With r2SCAN meta-GGA, we obtain for baghdadite (Ca₃O₉Si₂Zr) a net magnetic moment μ of 0.0 Bohr magnetons per atom. Calculations on trigonal Ca₂Ga₂Se₅ (#164) with r²SCAN+rVV10 yield a net magnetic moment μ of 0.0 Bohr magnetons per atom. With HSE06 hybrid DFT, we obtain for spinel CdFe₂O₄ a net magnetic moment μ of 0.0 Bohr magnetons per atom. With r2SCAN meta-GGA, we obtain for LaMg3Rh (P21/m) a net magnetic moment μ of 0.0 Bohr magnetons per atom. Calculations on monoclinic InGaO3 (C2/m) with r2SCAN meta-GGA yield a net magnetic moment μ of 0.0 Bohr magnetons per atom. Calculations on orthorhombic CuMn₂Pd₆ (#71) with r2SCAN meta-GGA yield a net magnetic moment μ of 0.0 Bohr magnetons per atom. Calculations on CaZrO3 (Cmcm) with r2SCAN meta-GGA yield a net magnetic moment μ of 0.0 Bohr magnetons per atom. When Fe2O3 (R-3c) is measured, the saturation moment per atom is 0.002 μB (α (hematite), in a saturating field, along perpendicular to [111], weak ferromagnetic moment of canted antiferromagnet). With HSE06 hybrid DFT, we obtain for α-Fe₂O₃ (#167) a net magnetic moment μ of 0.0 Bohr magnetons per atom.